At the optB86b-vdW level, MgTiAu4 (110) [P4/mmm, No. 123] (9.6 Å film) shows a density of states within about 0.2 eV of the Fermi level of 0.850 states/eV per atom.
At the PET-OMat-S (machine-learned potential) level, Ti3CrRu4 (110) [P4/mmm, No. 123] (6.4 Å film) shows a surface energy of 2.4 J/m2.
At the GGA-PBEsol level, V_Au⁰ in K3AuSe2 [R-3c, No. 167] (24-atom cell) shows a net spin moment of the cell of 1 μB.
According to PET-OMAD-S (machine-learned potential), Pt2AuCu5 [I4/mmm, No. 139] has an elastic constant C44 of 85.01 GPa, a Poisson's ratio (Hill average) of 0.354, a longitudinal speed of sound in a polycrystal of 4.163 km/s, a transverse speed of sound in a polycrystal of 1.978 km/s and an elastic Debye temperature of 281.3 K.